Computed values

compound; space group; system; functional; remark; result
OSG (SiCOH) with one methyl group per Si atom (modeled as Si22C22O33H66); -; one H2 molecule, at the bottleneck in one periodic cell, closest contact 2.02 Å between H of the gas and H of the glass, opening centred 1.32 Å from the nearest atom of the undisturbed structure; transition-state theory on r²SCAN+rVV10; "not checked against measurements; the glass is a bond-switching model; uncertain by an order of magnitude or more; a real film may be far more permeable"; "log10 of the permeability in mol/(m s Pa) (that cell's, dilute gas, 25 °C) -18.3; log10 of the permeability in mol/(m s Pa) (that cell's, dilute gas, 200 °C) -16.2; log10 of the permeability in mol/(m s Pa) (that cell's, dilute gas, 400 °C) -15.1"
coincidence interface of tetragonal MoSi2(110) with β-Si3N4(0001); -; 3:1 coincidence cell, rotation angle 29.9°, Si3N4 strained by 3.1% and 2.8%; r²SCAN+rVV10; "not checked against measurements; an idealized interface; a lower structure may exist"; work of cleaving inside the MoSi2, leaving its interfacial layer attached 4.10 J/m²
low-density amorphous InGaZnO4 (5.24 g/cm³); -; "Zn atom (bonded to 4 O; 2.46 Å from the defect) at an O vacancy holding one H (charge -1; as H on metal; the missing O was bonded to 2 In and 1 Zn; nearest metals In at 1.6 Å, In at 1.8 Å, Zn at 2.2 Å, Zn at 2.6 Å and In at 3.4 Å)"; LAK on r²SCAN geometries; "such values missed their lab check; a learned potential made the glass; metals trap two of the electrons, and in HSE06 such forms are almost never as stable as charge +1"; quadrupole coupling C_Q of ⁶⁷Zn 20.7 MHz
MnP-type NiSi; Pnma; W on Ni's site; RPBE; not checked against measurements; "lowest principal value of the elastic dipole (positive if it expands the crystal) 5.2 eV; middle principal value of the elastic dipole (positive if it expands the crystal) 8.9 eV; highest principal value of the elastic dipole (positive if it expands the crystal) 11.2 eV"
reaction AlH(CH3)2* → AlH(CH3)* + CH3* on Al/Ni-terminated NiAl(110) precovered with 8.5 CO per nm²; -; in-plane cell area 0.94 nm²; r²SCAN+rVV10//rev-vdW-DF2; the same calculation in rev-vdW-DF2 missed its lab check on clean surfaces' barriers; activation barrier from the adsorbed reactant 0.54 eV
silicon; -; nearest-neighbor Al_Si–Ga_Si pair, lowest-energy configuration for each charge state; DD-r²SCAN; -; "transition level above valence band (0/-1) 0.40 eV; pressure coefficient of the transition level's height above the valence band (0/-1) -9 meV/GPa; pressure coefficient of the transition level's depth below the conduction band (0/-1) -9 meV/GPa"
gas-phase dissociative electron attachment e⁻ + SiF(OEt) → Si(OEt) + F⁻; -; -; CCSD(T)//ωB97X-D3(BJ); not checked against measurements; thermochemical threshold energy at 0 K 3.17 eV
C atom adsorbed on Ir(111) at an O precoverage of 3.9 nm⁻²; -; in-plane cell area 1.03 nm²; r²SCAN+rVV10//rev-vdW-DF2; the same calculation in rev-vdW-DF2 missed its lab check on clean surfaces; "formation energy (against CH4(g) and H2(g)) 1.75 eV; change in adsorption energy from the clean surface (positive if weaker) 0.34 eV"
gas-phase reaction Mg(acac)2 → Mg(acac) + acac; -; acac: acetylacetonato; PBE0-D3(BJ); not checked against measurements; "bond dissociation enthalpy at 298 K 509.1 kJ/mol; reaction entropy at 298 K and 1 bar 214 J/(mol K)"
In-Ga-O in the amorphous phase (In:Ga at. ratio 1:2); -; O atom (of those within 4 Å) whose 1s level changes most at an O vacancy (charge +2); LAK ΔSCF on r²SCAN geometries; "not checked against measurements; a learned potential made the glass; some sites include a lasting rearrangement of the glass"; scatter (1σ) of the core-level O 1s binding-energy shift (over 8 sites) 0.53 eV
splitting of a free AsO2 molecule into neutral AsO and O fragments; -; -; PBE0-D3(BJ)//ωB97X-D3(BJ); not checked against measurements; bond dissociation energy at 0 K 3.61 eV
bare anatase TiO2(101); -; etch step NF3(g) → F (on 1 Ti) + F (on 2 Ti) + NF (on 1 O), which frees NOF (NF3 breaking its N-F bond), 1.16 nm² cell; r²SCAN+rVV10; -; "zero-point correction to the activation barrier (from the adsorbed state) -0.06 eV; zero-point correction to the transition-state energy (relative to the separated reactants) -0.02 eV; zero-point correction to the adsorption energy before reaction 0.04 eV; zero-point correction to the reaction energy (from the separated reactants to the product) -0.02 eV"